Simulation summary

## YFBr₂, 2D slab
DFT-PBEsol results
electron affinity: 3.72 eV

## Mn₅Si in No. 189, (101̄0)-oriented surface, 3.7 Å film
DFT-PBEsol results
remark: doubtful
density of states within about 0.2 eV of the Fermi level: 1.080 states/eV per atom
spin polarisation near the Fermi level: -14.91 %
largest spin moment on one atom: 3.063 μB

## La₃Pd₄Ge₄ in No. 12
DFT-r2SCAN results
density of states within about 0.4 eV of the Fermi level: 0.614 states/eV per atom

## YScN₂ in No. 12, neutral Y-on-Sc antisite defect (site 2 of 2), 32-atom cell
DFT-r2SCAN results
mean outward shift of the defect site's first shell of neighbours: 0.067 Å
largest shift of a host atom: 0.079 Å

## RuIr3O8 in R-3, neutral Ru-on-Ir antisite, 24-atom cell, from the pure elements
DFT-HSE06 results
remark: doubtful: it includes the strain energy of another functional's geometry
formation energy: -0.71 eV

## Sr₂Rh₄NiSb₃ in No. 21, Pt atom occupying a Rh lattice site (site 2 of 3), 1 in 12
PBEsol+DMFT results
largest lasting moment of a d shell in the paramagnet: 0.468 μB
largest instantaneous moment of a d shell: 1.154 μB

## TaMo₃Ge₇Si in No. 6, neutral missing Ge atom (next to 5 Ge and 5 Mo), 24-atom cell, from the pure elements
DFT-HSE06 results
remark: doubtful: it includes the strain energy of another functional's geometry
formation energy: 3.94 eV

## MgTi₂Pd₄Zn in No. 166, neutral missing Pd atom (8-fold site), 32-atom cell, from the pure elements
DFT-HSE06 results
remark: doubtful: it includes the strain energy of another functional's geometry
formation energy: 2.05 eV

## ThCr2Si2-type BaRu2As2 in I4/mmm, (101) surface, 7.8 Å film
DFT-PBEsol results
density of states within about 0.2 eV of the Fermi level: 0.984 states/eV per atom

## BaSr₂Mn₂Si₄O₁₄ in No. 5
DFT-HSE06 results
net magnetic moment: 0.35 μB per atom

## K₄InBr₂Cl₃ in No. 12
SCAN+rVV10 results
hole mass (harmonic mean over directions): 1.092 m_e

## Sn3GeSSe7 in Cm, sheet, 1 layer
PBEsol+D3(BJ) results
remark: doubtful
ionization potential: 5.79 eV

## MgCu₅ in No. 216, neutral missing Cu atom (6-fold site), 48-atom cell, Cu-rich
DFT-HSE06 results
remark: doubtful: it includes the strain energy of another functional's geometry
formation energy: 0.60 eV

## AuCu4 in I4/m, (110) surface, 4.1 Å film
DFT-PBEsol results
density of states within about 0.2 eV of the Fermi level: 0.277 states/eV per atom

## Sc2FeAg in P4/mmm, (110) surface, 4.4 Å film
DFT-HSE06 results
remark: doubtful
density of states within about 0.2 eV of the Fermi level: 0.920 states/eV per atom

## Ta₃GeSi₅, (001) slab, about 13 Å thick ({0001} on the underlying hexagonal axes), with Ga for the outermost Si
WC results
calculated band gap: 0.00 eV

## MnCo₂Al, (110) slab, about 10 Å thick, with Si for the outermost Al
DFT-PBEsol results
mean distance to the nearest neighbour: 2.382 Å
height between the outermost atoms: 8.041 Å
distance from a replaced site to the nearest atom of the rest of the film: 2.359 Å

## LaNiCu₁₁ in No. 2, neutral missing Cu atom (next to 12 Cu, 1 La and 1 Ni), 26-atom cell, from the pure elements
r2SCAN+rVV10 results
remark: doubtful: it includes the strain energy of another functional's geometry
formation energy: 1.06 eV

## MgInBi in F-43m, neutral In-on-Mg antisite, 24-atom cell
DFT-HSE06 results
calculated gap between filled and empty levels: 0.000 eV

## Pb₄Sn₂Te₅Se in No. 12
HSE12 results
calculated band gap: 0.78 eV

## Nb₂Pd in No. 69, (100)-oriented surface, 7.2 Å film
vdW-DF2 results
work function: 3.77 eV

## AgIF6 in Fm-3m, Pt substituting for Ag, 1 in 4
DFT (LDA) results
remark: doubtful
net spin moment of the cell: 0.371 μB
largest spin moment on one atom: 0.045 μB

## CaMnF6 in C2/m, (010) surface, 11.4 Å film
DFT-r2SCAN results
electron affinity: 6.09 eV

## B20 PtAl in P213, V substituting for Pt, 1 in 16
DFT-r2SCAN results
density of states within about 0.4 eV of the Fermi level: 0.199 states/eV per atom
spin polarisation near the Fermi level: 15.01 %
net spin moment of the cell: 3.222 μB
largest spin moment on one atom: 2.385 μB